Q: What does r²SCAN+U give for trigonal radium nickel platinum oxide (Ra2NiPtO6) (space group P-3m1, trigonal)?
A: The elastic shear modulus is 21.5 GPa and the Young's modulus is 59.5 GPa.

Q: What does DFT-r2SCAN give for WSi2 (space group C2/m)?
A: The formation energy per atom is -0.27 eV atom⁻¹.
When WSi2 (I4/mmm) is measured, the formation enthalpy is -22.4 kcal/mol (298 K).

Task: estimate the DFT-HSE06 result for tetragonal ordered Ga0.2Al0.8As0.5P0.5 (space group P-4m2, tetragonal).
Answer: calculated lowest direct bandgap 1.84 eV, crystal density 3.39 g/cm3 and energy relative to the most stable decomposition products 8 meV atom⁻¹

Task: estimate the DFT-r2SCAN result for a (011) slab of triclinic silver bismuth rhenium oxide (AgBi4ReO10) (space group P-1, triclinic).
Answer: valence band maximum below the vacuum level 5.02 eV

Q: What does DFT-r2SCAN give for monoclinic ordered PdSn0.5Ge0.5 (space group P21/m, monoclinic)?
A: The formation energy per atom is -0.45 eV atom⁻¹.

Q: What does r²SCAN+rVV10 give for tetragonal intermetallic TaW2In (space group P4/nmm, tetragonal)?
A: The crystal density is 15.08 g/cm3, the energy relative to the most stable decomposition products is 207 meV atom⁻¹, the cohesive energy per atom is 6.80 eV atom⁻¹ and the total density of states (TDOS) at EF is 0.73 per eV per atom.

Q: What does DFT-r2SCAN give for monoclinic Bi7AsO12 (space group Pm, monoclinic)?
A: The formation energy per atom is -1.27 eV atom⁻¹.

Task: estimate the DFT-r2SCAN result for PdRhO4 (space group P2/m).
Answer: volume per atom 10.4 Å³/atom

Q: What does DFT-r2SCAN give for orthorhombic iron platinum silicide (FePtSi) (space group Pnma, orthorhombic)?
A: The incompressibility is 162 GPa.

Q: What does DFT-r2SCAN give for V2O5·3H2O (space group P1)?
A: The incompressibility is 35 GPa.

Q: What does DFT-r2SCAN give for cubic palladium diselenide?
A: The crystal density is 7.24 g/cm3, the energy relative to the most stable decomposition products is 43 meV atom⁻¹, the cohesive energy per atom is 3.33 eV atom⁻¹ and the total density of states (TDOS) at EF is 0.60 per eV per atom.
In experiments on PdSe2 (distorted pyrite-type orthorhombic, Pbca), the density is 6.77 g/cm³.

Task: estimate the DFT-r2SCAN result for cubic intermetallic MoBe2(100) surface (space group Fd-3m, cubic).
Answer: work function 4.12 eV

Task: estimate the DFT-r2SCAN result for trigonal intermetallic FeCo8 (space group P-31m, trigonal).
Answer: elastic shear modulus 85 GPa and Young's modulus 225 GPa

Q: What does r²SCAN+rVV10 give for monoclinic cesium scandium telluride (CsSc3Te5) (space group P21/m, monoclinic)?
A: The formation energy per atom is -1.49 eV atom⁻¹.

Q: What does r²SCAN+U give for the (11-1) surface of Ti2TaO6 (space group C2/m)?
A: The valence band maximum below the vacuum level is 4.54 eV.

Q: What does r²SCAN+rVV10 give for monoclinic CaIn2TeSe6 (space group C2/m, monoclinic)?
A: The incompressibility is 35 GPa.

Q: What does r²SCAN+U give for triclinic nickel indium vanadium oxide (NiIn3V4O16) (space group P-1, triclinic) (remark: the magnetic order is undecided)?
A: The maximum local magnetic moment is 1.01 μ_B and the energy gain of the FM state over the most stable alternative spin configuration is 0.0 meV per magnetic atom.

Q: What does r²SCAN+U give for Mg5Zn2NiO8 (space group P4/mmm) (face: (0 0 1))?
A: The contribution of {001} to the surface area of the equilibrium crystal shape (ECS) is 35 %.

Q: What does DFT-r2SCAN give for trigonal Na2RaBa2HgAs2S2 (space group P-3m1, trigonal)?
A: The net magnetization is 0.00 Bohr magnetons per atom.

Q: What does DFT-r2SCAN give for Ni4TiGeRe4Te2O28 (space group P312)?
A: The net magnetization is 0.00 Bohr magnetons per atom.

Task: estimate the DFT-r2SCAN result for orthorhombic barium cadmium arsenide (Ba2CdAs2) (space group Cmc21, orthorhombic).
Answer: formation energy per atom -1.16 eV atom⁻¹

Task: estimate the DFT-r2SCAN result for orthorhombic ordered Zr0.25Ti0.75O2 (space group Pca21, orthorhombic).
Answer: formation energy per atom -3.42 eV atom⁻¹

Task: estimate the DFT-r2SCAN result for monoclinic Rb4Sc14Se14S7 (space group C2/m, monoclinic).
Answer: formation energy per atom -1.98 eV atom⁻¹

Q: What does DFT-HSE06 give for Na10YSb9Te20 (space group C2/c)?
A: The calculated band gap is 1.46 eV.